Computed values

We ran r2SCAN on NaBaAl4O6N (F-43m, cubic) and found that its net moment is 0.00 μB per atom. When Sr2ScRh3 (Immm) is calculated with r2SCAN, the net moment is 0.00 μB per atom. When GdOBr (Pmmn) is calculated with r2SCAN+rVV10, the net moment is 0.00 μB per atom. We ran r2SCAN+rVV10 on zinc aluminate spinel (Fd-3m, cubic) and found that its net moment is 0.00 μB per atom.